Calculated properties

According to r2SCAN on r2SCAN+rVV10 geometries, the adsorbed product of the step O-W(NtBu)2(NMe2)* + H2O → O-W(NtBu)2(OH)* + HNMe2 (earlier: W(NtBu)2(NMe2)2 binds at O-H and loses NMe2 as HNMe2) on OH-terminated m-HfO2(-111) (terminal OH: 2.3 nm⁻², bridging OH: 2.3 nm⁻²) (adsorbed at an areal density of 0.76/nm²) (remark: the product may have lower forms) has a vacuum level (VL) shift due to the adsorbate, referenced to the adsorbate-free surface of -0.90 eV.